Computed values

PBEsol on r2SCAN+rVV10 geometries predicts that a free-standing (100) film of 6 cation layers cut from polar orthorhombic (Pca21) HfO2 (polar axis c, 1×2 cell, bare, doped with 1 Si for Hf per 51 Å² cell, dopants in the middle layers) (remark: not checked against measurements; includes the doped film's leaving its phase) has a Si solution energy E<sub>sol</sub> (α-cristobalite as source, monoclinic HfO<sub>2</sub> as by-product) of 0.126 eV per Si. r2SCAN on r2SCAN+rVV10 geometries predicts that a Pca2_1 ZrO<sub>2</sub> (010) slab in vacuum (6 cation layers) (polar axis c, 2×1 cell, bare, doped with 1 Si for Zr per 54 Å² cell, dopants in the outermost cation layer) (remark: not checked against measurements) has a Si solution energy E<sub>sol</sub> (α-cristobalite as source, monoclinic ZrO<sub>2</sub> as by-product) of -0.172 eV per Si and a dopant-induced shift in the vacuum-level step ΔE<sub>vac</sub> (dopant side minus far side) of -0.12 eV.